First-principles data

When a sheet of BaBi2O4 (R-3m) (3 layers) is calculated with rVV10, the IP is 4.71 eV.
We ran N12-SX on Cu₂SnS₂Se(1 1 0) surface (Cmc2₁, no. 36) (17.3-Å-thick slab) and found that its IP is 5.18 eV.
We ran DFT-r2SCAN on RbFeO₆I(112̄0) surface (P312, no. 149) (5.0-Å-thick slab) and found that its IP is 7.04 eV.
We ran DFT-r2SCAN on In₄AlP₂Sb₃(0 1 0) surface (Cm, no. 8) (4.4-Å-thick slab) and found that its IP is 5.31 eV.
We ran HISS+SOC on the (010) surface of Tl2Cu2HfSe4 (C2/m) (7.7 Å film) and found that its IP is 5.93 eV.
We ran DFT-PBEsol on the V_Sn⁰ defect (next to 6 S) in a sheet of Sn₄TeS₇ (periodic cell with 36 atoms) (remark: doubtful) and found that its IP is 6.08 eV.
We ran HISS+SOC on an ultrathin sheet of BiSF (Pnma, no. 62) (layer number N = 1) and found that its IP is 6.91 eV.
We ran DFT-HSE06 on orthorhombic antiperovskite Ba₃GeO(0 0 1) surface (7.4-Å-thick slab) and found that its IP is 1.81 eV.
We ran EV93 on the (101) surface of Li2O (P42/mnm) (10.0 Å film) and found that its IP is 3.69 eV.
We ran r2SCAN+rVV10 on an ultrathin sheet of Mo₂SeTe₃ (C2/m, no. 12) (thickness of 2 layers) and found that its IP is 5.28 eV.
We ran rev-vdW-DF2 on a sheet of Ge2Sb2Se5 (P-3m1) (2 layers) and found that its IP is 5.15 eV.
We ran r2SCAN-L on an ultrathin sheet of Hf₂S₃Te (C2/m, no. 12) (layer number N = 1) (remark: doubtful) and found that its IP is 5.17 eV.
We ran DFT-HSE06 on a (101) film of BaCo2N2 (about 8 Å thick (on the ordered crystal's own axes), with Cu for the outermost Co) (remark: doubtful) and found that its IP is 3.76 eV.
When the (001) surface of orthorhombic CaTiO3 (Pnma) (10.7 Å film) is calculated with HSEsol, the IP is 7.22 eV.
We ran DFT-r2SCAN on Mn₂Sn₃O₈(1 1 0) surface (C2/m, no. 12) (10.5-Å-thick slab) and found that its IP is 5.72 eV.
We ran DFT-PBEsol on Cd₆SSe₄Te(1 0 0) surface (C2, no. 5) (12.9-Å-thick slab) and found that its IP is 5.64 eV.
When BaN₆(0 1 0) surface (P2₁/m, no. 11) (6.5-Å-thick slab) is calculated with DFT (LDA), the IP is 5.46 eV.
When Cs₃Rb₃Bi₂(112̄0) surface (P3m1, no. 156) (6.4-Å-thick slab) is calculated with DFT-HSE06, the IP is 1.97 eV.
When the (100) surface of H2MnOCl2 (Pnma) (13.3 Å film) is calculated with DFT-r2SCAN, the IP is 5.87 eV.
We ran r2SCAN+rVV10 on an ultrathin sheet of HgVO₃ (P1̄, no. 2) (thickness of 2 layers) and found that its IP is 7.90 eV.
When zinc-blende BeO(1 1 0) surface (10.8-Å-thick slab) is calculated with rMGGAC, the IP is 7.67 eV.
When a (100) film of CuGa2AsTe2 (about 10 Å thick (on the ordered crystal's own axes), with Bi for the outermost As) is calculated with DFT-r2SCAN, the IP is 3.97 eV.
We ran PBE0@PBE on the (110) surface of Cs2PtF6 (Fm-3m) (6.3 Å film) and found that its IP is 8.46 eV.
When BaAu₂P₄(1 0 0) surface (Fddd, no. 70) (4.9-Å-thick slab) is calculated with DFT-r2SCAN, the IP is 3.83 eV.